DFT results

NbW3 [P42/mmc, no. 131], Ti_Nb, 1 in 8 by MACE-MPA-0 (machine-learned potential) => energy of substitution -0.2 eV
hcp Al, Zn_Al, 1 in 48 by r²SCAN-L (remark: doubtful: it includes the strain energy of another functional's geometry) => energy of substitution 0.2 eV